First-principles data

Calculations on a Ga atom (bonded to 4 O; 3.85 Å from the defect) at an O vacancy (charge +2; the missing O was bonded to 2 In and 2 Zn; nearest metals In at 2.0 Å, Zn at 2.2 Å, Zn at 2.3 Å, Ga at 3.4 Å and Ga at 3.8 Å) in reduced-density amorphous InGaZnO4 (ρ = 5.24 g cm⁻³) with r2SCAN (remark: not checked against measurements; a learned potential made the glass; includes a lasting rearrangement of the glass; without the cell's charged background, about 0.2 eV higher per unit of positive charge; with the core hole its sign may differ) yield an initial-state Ga 1s binding-energy shift (relative to its element's mean in the defect-free film) of -0.09 eV and an initial-state Ga 1s binding-energy shift (relative to the same atom without the defect) of -0.14 eV. Calculations on a Ga atom (bonded to 4 O; 3.61 Å from the defect) at interstitial H (charge +1; as a hydroxyl; nearest metals Ga at 2.4 Å, Ga at 2.5 Å, Ga at 2.5 Å, Ga at 2.7 Å and Ga at 2.8 Å) in amorphous Ga2O3 with r2SCAN (remark: not checked against measurements; a learned potential made the glass; without the cell's charged background, about 0.2 eV higher per unit of positive charge; with the core hole its sign may differ) yield an initial-state Ga 1s binding-energy shift (relative to its element's mean in the defect-free film) of 0.32 eV and an initial-state Ga 1s binding-energy shift (relative to the same atom without the defect) of 0.13 eV. Calculations on a Ga atom (neighbours O at 1.89, 1.92, 1.96, 2.03 and 2.06 Å; nearest metal In at 3.09 Å; 2.54 Å from the defect) at interstitial H (charge +1; as a hydroxyl; nearest metals Ga at 2.5 Å, Ga at 2.7 Å, In at 2.7 Å, In at 2.7 Å and Ga at 2.8 Å) in amorphous In-Ga oxide (In:Ga = 1:1) with r2SCAN (remark: not checked against measurements; a learned potential made the glass; without the cell's charged background, about 0.2 eV higher per unit of positive charge; with the core hole its sign may differ) yield an initial-state Ga 1s binding-energy shift (relative to its element's mean in the defect-free film) of 0.55 eV and an initial-state Ga 1s binding-energy shift (relative to the same atom without the defect) of 0.31 eV. Calculations on a Ga atom (bonded to 4 O; 3.90 Å from the defect) at an O vacancy (charge +2; the missing O was bonded to 2 Ga and 1 Zn; nearest metals Zn at 2.7 Å, Ga at 2.7 Å, Ga at 3.1 Å, Zn at 3.7 Å and Ga at 3.8 Å) in a-Ga-Zn-O (cation ratio Ga:Zn = 1:1) with r2SCAN (remark: not checked against measurements; a learned potential made the glass; without the cell's charged background, about 0.2 eV higher per unit of positive charge; with the core hole its sign may differ) yield an initial-state Ga 1s binding-energy shift (relative to its element's mean in the defect-free film) of 0.40 eV and an initial-state Ga 1s binding-energy shift (relative to the same atom without the defect) of 0.01 eV.